DFT results

- AgCd2GaS4 in Pmn2_1, europium-on-cadmium substitution: r2SCAN with HSE06 band edges charge-state transition level (+/0) referenced to the VBM 0.86 eV, charge-state transition level (+/0) under the CBM 1.36 eV
- c-boron nitride, complex of a carbon-on-boron substitution and a magnesium-on-boron substitution: HSE06 (remark: shallow levels aren't counted) upper limit of the stable charge-state range 1 e, lowest stable q -2 e